DFT results

- Sc₇Co₂S₂ in Imm2, (010) surface plane, 20.3-Å-thick slab: PBEsol work function 3.9 eV
- MgPtPdAl in F4̄3m, (110) surface plane, 17.4-Å-thick slab: HISS computed band gap 0.0 eV
- LaYBi in P4/nmm, (100) surface plane, 6.9-Å-thick slab: HISS computed band gap 0.0 eV
- magnesium zirconium trioxide in Pnma: HSE06 hole mass (harmonic mean over directions) 0.880 m_e
- Sc₃S₂ in R3̄c, (0001) surface plane, 8.8-Å-thick slab: PBEsol surface energy 1.4 J/m²
- TiNb₂Sn in F4̄3m, (110) surface plane, 4.6-Å-thick slab: PBEsol surface energy 1.8 J/m²
- Ti₄BiN₂S in P6̄m2, (112̄0) surface plane, 4.8-Å-thick slab: BEEF-vdW (remark: doubtful: it includes the strain energy of another functional's geometry) surface energy 1.3 J/m²
- V₃Mn₂Fe in P4/mmm: r2SCAN (remark: doubtful) density of states within about 0.2 eV of the Fermi level 0.506 states/eV per atom, spin polarisation near the Fermi level 20.27 %, largest spin moment on one atom 2.868 μB
- ScV₃Ir₁₂ in Im3̄m: r2SCAN density of states within about 0.4 eV of the Fermi level 0.612 states/eV per atom, energy of mixing from VIr3 and ScIr3 in the Pm-3m structure -17.19 meV/atom
- ordered GeS₀.₁₂₅Se₀.₆₂₅Te₀.₂₅ in Pm, Sb incorporated on the Ge sublattice (SbGe) (site 6 of 8), 1 out of 16: LDA computed widest gap near the Fermi level 0.286 eV, computed gap between filled and empty levels 0.000 eV
- Au₂SnBi in Pmmn, (100) surface plane, 11.0-Å-thick slab: HSE06 (remark: doubtful: it includes the strain energy of another functional's geometry) surface energy 0.6 J/m²
- AgRa₂ReS₆ in Fm3̄m: PET-MAD-S 1.6 (machine-learned potential) shear modulus (Hill average) 14.86 GPa, Young's modulus (Hill average) 40.89 GPa, elastic constant C11 70.95 GPa, elastic constant C12 46.88 GPa, elastic constant C44 17.11 GPa, highest zone-centre vibration of the computed cell 398.5 cm⁻¹
- TaW₃ in P4/mmm, Sc incorporated on the Ta sublattice (ScTa), 1 out of 8: HISS density of states within about 0.4 eV of the Fermi level 0.407 states/eV per atom
- Pd₆Au₂Ag in C2/m, (100) surface plane, 8.4-Å-thick slab: r2SCAN+SOC computed band gap 0.0 eV
- Co₃Cu₃S₈ in R3̄m, neutral Co vacancy defect (VCo), 28-site supercell: PBEsol+DMFT largest lasting moment of a d shell in the paramagnet 0.139 μB, largest instantaneous moment of a d shell 1.363 μB
- K₂Sc₂As₂O in I4/mmm, neutral As vacancy defect (VAs), 35-atom cell, μi = μi(pure element): HSE06 (remark: doubtful: it includes the strain energy of another functional's geometry) formation energy 3.4 eV